Simulation summary

Formula	Symmetry	System	Theory	Remark	Result
ordered K0.5Na0.5Cu3S2	R-3m	-	r2SCAN+rVV10	without LO-TO splitting	ω_max(Γ) 447 1/cm
Ta3RhAl2O6F12	P-3	-	an optimally tuned hybrid with spin-orbit coupling	-	theoretical energy band gap 5.66 eV
Ga2BeGeN4	I-4	-	r2SCAN meta-GGA	-	elastic shear modulus 131 GPa; Young's modulus 324 GPa
TaAu2CuTe4	P-42c	-	AMSET without the carriers' screening of phonons (r2SCAN's bands fitted to HSE06's, with spin-orbit coupling)	-	Fröhlich scattering fraction for electrons in the impurity-free crystal at 600 K 86 %; AMSET n-type PF_best/PF_worst at 600 K and the optimal doping for the best axis 4.2; (S²σ)_max along the best-performing axis (n-type, T = 600 K, AMSET) 15.1 μW/(cm K²); electrical conductivity at an electron concentration of 10¹⁹ cm⁻³ and 600 K (AMSET) 20 S/cm; AMSET carrier mobility at an n-type doping level of 10¹⁹ cm⁻³ and T = 600 K 12 cm²/Vs
BiTh2Te3	P-4m2	(100) surface	r2SCAN+rVV10	-	surface energy σ 0.49 J m-2
V2MgB6	R-3m	-	r2SCAN meta-GGA	-	density 4.34 g/cc; ΔE vs. competing phases -21 meV atom⁻¹; cohesion energy 5.94 eV/atom; density of states at the Fermi level 0.11 per eV per atom
SnAg2TeSe2	Cmc2_1	-	HSE06+D3	-	total magnetic moment per atom 0.00 Bohr magnetons per atom
Tb4Ba3O9	R32	-	HSE06 hybrid DFT	4f levels left out	theoretical direct gap Eg^dir 4.69 eV
Ti3Nb2Fe4CuAs5	I-4m2	-	HSE06 hybrid DFT	-	theoretical direct gap Eg^dir 0.93 eV
delafossite AgFeO2	R-3m	-	r2SCAN+U	-	ΔEf -1.17 eV/atom
SiC4	Pn-3m	temperature: 300	derived from AMSET without the carriers' screening of phonons (r2SCAN's bands fitted to HSE06's, with spin-orbit coupling), and from the phonons' Boltzmann equation (r2SCAN)	-	peak p-type ZT at 900 K with the lattice thermal conductivity scaled from 300 K 0.37
UPdS2	P2_1/c	-	derived from Berry phases for the Born charges (r2SCAN)	-	mean Born dynamical charge on Pd -1.30 e
PdGe2O6	Pbcn	-	HSE06 hybrid DFT	-	ΔEf -1.16 eV/atom
Be4HgTeSe3	P3m1	temperature: 300	HSE06 hybrid DFT	-	highest principal lattice thermal conductivity at 300 K from the Peierls–Boltzmann equation with the HSE06 hybrid functional 20.18 W/m·K; average isotopically pure lattice thermal conductivity at 300 K (BTE, HSE06) 18.07 W/m·K; relative contribution of four-phonon processes to the scattering of heat-carrying modes at 300 K, from the Boltzmann transport equation with HSE06 12.3 %; phonon MFP at 50% of cumulative κL at 300 K from the HSE06 Boltzmann transport equation 41.6 nm; phonon thermal conductivity along a at 300 K from the BTE with HSE06 force constants 20.18 W/m·K; lattice thermal conductivity along the b axis at 300 K from the Boltzmann transport equation with HSE06 20.18 W/m·K
ordered Hf0.5Zr0.5OS	P4mm	-	HSE06 hybrid DFT	-	theoretical direct gap Eg^dir 1.76 eV; density 7.51 g/cc; ΔE vs. competing phases 38 meV atom⁻¹
ordered Mg0.75Cd0.25S	P-43m	-	HSE06 hybrid DFT	-	theoretical energy band gap 3.77 eV
Hg4AgBr5	Imm2	-	r2SCANh	without LO-TO splitting	ω_max(Γ) 204 1/cm
Fe3Al4Si	P4/mmm	-	r2SCAN meta-GGA	-	elastic shear modulus 126 GPa; Young's modulus 295 GPa
AgZr3	Pm-3m	-	r2SCAN+rVV10	-	ΔEf 0.07 eV/atom
ordered Mg0.25Hg0.5Zn0.25Se	I-42m	temperature: 300	r2SCAN+rVV10	-	c-axis phonon thermal conductivity κph at T = 300 K (Boltzmann transport equation, r²SCAN meta-GGA) 0.61 W/m·K
Y4N3Br	P3m1	-	r2SCAN+rVV10	the magnetic order is undecided	total magnetic moment per atom 0.08 Bohr magnetons per atom
CuAg2Zn3	P-3m1	-	r2SCAN meta-GGA	-	majority-minus-minority spin polarisation of the current 0.00 %; lowest intraband plasma frequency over all polarization directions 8.55 eV; intraband plasma frequency maximised over crystal directions 9.21 eV; resistivity scaling figure of merit ρ0 × λ 8.5 10⁻¹⁶ Ω m²; ρλ figure of merit along the optimum axis 8.3 10⁻¹⁶ Ω m²; (ρλ)_max (worst axis) 9.1 10⁻¹⁶ Ω m²
strontium subnitride (Sr2N)	R-3m	spin-orbit: if heavy	phonons alone in r2SCAN, at 300 K	-	phonon-limited electrical resistivity at 300 K (r2SCAN, including any spin-orbit correction) 8.45 μΩ-cm; r2SCAN electron mean free path at 300 K, including any spin-orbit correction 44.7 nm
Ga2MgGeN4	Pc	-	Boltzmann equation in r2SCAN	-	off-diagonal fraction κOD/κL at 300 K (BTE, r2SCAN) 0.18 %; lattice thermal conductivity anisotropy ratio κ_max/κ_min at 300 K (BTE, r2SCAN) 1.24; lowest directional κL at 300 K (r2SCAN) 78.9 W/m·K; r2SCAN Boltzmann-equation mean phonon linewidth relative to frequency at 300 K 0.41 %; mean κ_lat at T = 300 K obtained by solving the phonon Boltzmann equation with r2SCAN force constants 87.73 W/m·K